Computed values

Be2 Fe6 H1 (Fm-3m, no. 225), double counting: fixed, kelvin: 600 by r²SCAN+DMFT at 600 K with a fixed double counting => proportion of states on the magnetic ions at the poorer edge of the DMFT band gap, defined as 0 if the gap is absent or set by a broad band 0.00 %